DFT results

| Formula | Symmetry | Case | Functional | Theoretical smallest direct gap [eV] | experimental value |
|---|---|---|---|---|---|
| ReK₂RbO₄ | I4̄ | biaxial ε∥ = +1.6%, (001) plane | DFT-LDA | 2.010 | - |
| Pb₄Ge₂S₃Se₃ | C2/m | - | HSE06 hybrid DFT | 0.694 | - |
| Ru3As7P5 | P1 | +3% uniaxial strain along [010] | PBE0 | 2.377 | - |
| fluorite-type SrCl₂ | Fm3̄m | biaxial ε∥ = -4.5%, (001) plane | HSE06@PBE | 6.536 | unstrained SrCl2 (Fm-3m): band gap = 7.5 eV |
| GaLaSe₂ | P2₁ | biaxial ε∥ = +3%, (001) plane | B1WC | 1.545 | - |
| Ag₂O₃ | Fdd2 | biaxial ε∥ = -3%, (100) plane | HLE17 | 0.879 | - |
| HgZn3SeTe3 | R3m | at 3 GPa | GW (G0W0@r2SCAN) | 0.817 | - |
| AgYBaS₂Se | Cmcm | - | CAM-B3LYP | 5.298 | - |
| AlGaMgSeSTe₂ | P1 | biaxial ε∥ = +0.5%, (010) plane | r2SCAN+D4 | 2.394 | - |
| LiScI4 | P2/m | - | TASK | 2.414 | - |
| Sc2Se2Te | Immm | +0.5% biaxial strain in the (100) plane | GW (G0W0@r2SCAN) | 2.494 | - |
| GaB₂NAs₂ | P3m1 | - | HSE06 hybrid DFT | 0.872 | - |